{"formula": "Pt2GeSi", "sg": "Pmc21", "case": "-4.5% uniaxial strain along [010]", "xc": "PET-OMat-S (machine-learned potential)", "E_strained − E_unstrained [meV atom⁻¹]": 15.30, "σ_uniaxial (tensile > 0) [GPa]": -6.680}
{"formula": "K4PbI6", "sg": "Pbam", "case": "+3% uniaxial strain along [001]", "xc": "LDA", "E_strained − E_unstrained [meV atom⁻¹]": 2.441, "σ_uniaxial (tensile > 0) [GPa]": 0.693}
{"formula": "ZnGePAs", "sg": "I212121", "case": "+1% uniaxial strain along [010]", "xc": "PBE", "E_strained − E_unstrained [meV atom⁻¹]": 0.512, "σ_uniaxial (tensile > 0) [GPa]": 0.791}
{"formula": "Ga5Al5C6As2", "sg": "P3m1", "case": "+1% biaxial strain in the (0001) plane, other dimensions held", "xc": "PBEsol", "remark": "doubtful", "E_strained − E_unstrained [meV atom⁻¹]": 2.383}
{"formula": "Hg6S2SeTe3", "sg": "Cm", "case": "-1% biaxial strain in the (001) plane", "xc": "Stillinger-Weber (force field)", "E_strained − E_unstrained [meV atom⁻¹]": 1.234, "average in-plane normal stress (+ tensile, − compressive) [GPa]": -0.656}
{"formula": "BPS4", "sg": "I222", "case": "+3.6% biaxial strain in the (001) plane", "xc": "PBEsol+D3", "E_strained − E_unstrained [meV atom⁻¹]": 14.05, "average in-plane normal stress (+ tensile, − compressive) [GPa]": 3.110}
{"formula": "MoSeTe", "sg": "P-6m2", "case": "-3% biaxial strain in the (0001) plane, other dimensions held", "xc": "LDA", "E_strained − E_unstrained [meV atom⁻¹]": 28.36, "average in-plane normal stress (+ tensile, − compressive) [GPa]": -7.268}
{"formula": "Ta3Nb3CN5", "sg": "Cm", "case": "-0.8% biaxial strain in the (001) plane", "xc": "MACE-MPA-0 (machine-learned potential)", "E_strained − E_unstrained [meV atom⁻¹]": 2.726, "average in-plane normal stress (+ tensile, − compressive) [GPa]": -5.077}
{"formula": "Ge3N2P2", "sg": "Pm", "case": "+2% biaxial strain in the (001) plane", "xc": "PBE", "remark": "doubtful", "E_strained − E_unstrained [meV atom⁻¹]": 7.052}
{"formula": "ordered Ge0.75Sn0.25Se0.875Te0.125", "sg": "Pm", "case": "-1.5% biaxial strain in the (001) plane", "xc": "PBEsol", "remark": "doubtful: it relaxed to a cell whose proportions differ from the given one's by over 8%", "E_strained − E_unstrained [meV atom⁻¹]": 3.911, "average in-plane normal stress (+ tensile, − compressive) [GPa]": -1.713}
{"formula": "Si4GeC3", "sg": "P-43m", "case": "+1% uniaxial strain along [111]", "xc": "PBE", "E_strained − E_unstrained [meV atom⁻¹]": 1.178, "σ_uniaxial (tensile > 0) [GPa]": 3.022}
{"formula": "LaYBr3Cl3", "sg": "P-6", "case": "+0.75% biaxial strain in the (0001) plane", "xc": "PBE", "E_strained − E_unstrained [meV atom⁻¹]": 0.081, "average in-plane normal stress (+ tensile, − compressive) [GPa]": 0.125}
{"formula": "Sn2Ge3Se5", "sg": "C2/m", "case": "+2% biaxial strain in the (001) plane", "xc": "PET-OMAD-S (machine-learned potential)", "E_strained − E_unstrained [meV atom⁻¹]": 5.786, "average in-plane normal stress (+ tensile, − compressive) [GPa]": 1.948}
{"formula": "ordered Sn0.25Ge0.75", "sg": "P-3m1", "case": "+1.6% biaxial strain in the (0001) plane, other dimensions held", "xc": "LDA", "E_strained − E_unstrained [meV atom⁻¹]": 6.011, "average in-plane normal stress (+ tensile, − compressive) [GPa]": 2.347}
{"formula": "beta-ReCl4", "case": "+2% uniaxial strain along [001], other dimensions held", "xc": "PBE+D3(BJ)", "E_strained − E_unstrained [meV atom⁻¹]": 0.235, "σ_uniaxial (tensile > 0) [GPa]": 0.366}
{"formula": "SnCSi6", "sg": "P-42m", "case": "-0.5% biaxial strain in the (001) plane", "xc": "GFN1-xTB (tight binding)", "E_strained − E_unstrained [meV atom⁻¹]": 0.417, "average in-plane normal stress (+ tensile, − compressive) [GPa]": -0.655}
{"formula": "ordered Hf0.5Zr0.5Si0.5Ge0.5", "sg": "Pm", "case": "+1% biaxial strain in the (001) plane", "xc": "PET-MAD-S 1.6 (machine-learned potential)", "E_strained − E_unstrained [meV atom⁻¹]": 2.355, "average in-plane normal stress (+ tensile, − compressive) [GPa]": 2.105}
{"formula": "Ag2GaVTe4", "sg": "I-4", "case": "+1% uniaxial strain along [001]", "xc": "SevenNet-0 (machine-learned potential)", "E_strained − E_unstrained [meV atom⁻¹]": 0.182, "σ_uniaxial (tensile > 0) [GPa]": 0.182}
{"formula": "clausthalite (PbSe)", "case": "+3% uniaxial strain along [110]", "xc": "GFN1-xTB (tight binding)", "E_strained − E_unstrained [meV atom⁻¹]": 4.751, "σ_uniaxial (tensile > 0) [GPa]": 1.984}
{"formula": "ordered In0.25Al0.75P0.5As0.5", "sg": "Pm", "case": "+1.6% biaxial strain in the (001) plane", "xc": "GFN1-xTB (tight binding)", "E_strained − E_unstrained [meV atom⁻¹]": 4.069, "average in-plane normal stress (+ tensile, − compressive) [GPa]": 1.768}
{"formula": "Mn2CoNi", "sg": "Pmmm", "case": "+2% biaxial strain in the (001) plane, other dimensions held", "xc": "MEAM (force field)", "E_strained − E_unstrained [meV atom⁻¹]": 10.46, "average in-plane normal stress (+ tensile, − compressive) [GPa]": 6.910}
{"formula": "NaTaSO2", "sg": "P4/mmm", "case": "-1% biaxial strain in the (110) plane", "xc": "LDA", "E_strained − E_unstrained [meV atom⁻¹]": 2.800, "average in-plane normal stress (+ tensile, − compressive) [GPa]": -2.839}
{"formula": "ordered Ge0.8Si0.2", "sg": "Imma", "case": "-1% biaxial strain in the (010) plane", "xc": "PBE", "E_strained − E_unstrained [meV atom⁻¹]": 2.289, "average in-plane normal stress (+ tensile, − compressive) [GPa]": -1.593}
{"formula": "Co2Pd", "sg": "Immm", "case": "+1.5% biaxial strain in the (001) plane", "xc": "SevenNet-0 (machine-learned potential)", "remark": "doubtful: it relaxed to a cell whose proportions differ from the given one's by over 8%", "E_strained − E_unstrained [meV atom⁻¹]": 4.215, "average in-plane normal stress (+ tensile, − compressive) [GPa]": 3.497}
{"formula": "MgAlSe2I", "sg": "P2/m", "case": "+1.8% shear strain between [001] and [010]", "xc": "PET-MAD-S 1.6 (machine-learned potential)", "E_strained − E_unstrained [meV atom⁻¹]": 0.373, "shearing stress (τ) [GPa]": 0.237}
{"formula": "Zr3GeO8", "sg": "Immm", "case": "+2% uniaxial strain along [010]", "xc": "PET-MAD-S 1.6 (machine-learned potential)", "E_strained − E_unstrained [meV atom⁻¹]": 5.633, "σ_uniaxial (tensile > 0) [GPa]": 7.465}
{"formula": "SnSi2", "sg": "Cm", "case": "+3.6% uniaxial strain along [100]", "xc": "GFN1-xTB (tight binding)", "E_strained − E_unstrained [meV atom⁻¹]": 9.013, "σ_uniaxial (tensile > 0) [GPa]": 3.240}
{"formula": "ordered In0.5Ga0.5S0.5Se0.5", "case": "nanosheet, +2% uniaxial strain along a shortest lattice vector, other dimensions held", "xc": "PBE", "E_strained − E_unstrained [meV atom⁻¹]": 2.035, "uniaxial stress (tension positive) [N/m]": 1.136}
{"formula": "Ba2Ti2Fe2As4O", "sg": "I4/mmm", "case": "+3.6% biaxial strain in the (001) plane, other dimensions held", "xc": "CHGNet 0.3.0 (machine-learned potential)", "E_strained − E_unstrained [meV atom⁻¹]": 19.57, "average in-plane normal stress (+ tensile, − compressive) [GPa]": 4.094}
{"formula": "ordered ZnGa0.5Al1.5O4", "sg": "Cm", "case": "-1.5% biaxial strain in the (001) plane", "xc": "MACE-MPA-0+D3(BJ) (machine-learned potential)", "E_strained − E_unstrained [meV atom⁻¹]": 3.617, "average in-plane normal stress (+ tensile, − compressive) [GPa]": -3.804}
{"formula": "Y2O3", "sg": "R-3c", "case": "-1.6% biaxial strain in the (11-20) plane", "xc": "PET-OMat-S (machine-learned potential)", "E_strained − E_unstrained [meV atom⁻¹]": 5.318, "average in-plane normal stress (+ tensile, − compressive) [GPa]": -3.709}
{"formula": "Bi2O2Se", "sg": "I4/mmm", "case": "-0.8% biaxial strain in the (110) plane", "xc": "SevenNet-0 (machine-learned potential)", "E_strained − E_unstrained [meV atom⁻¹]": 1.099, "average in-plane normal stress (+ tensile, − compressive) [GPa]": -1.165}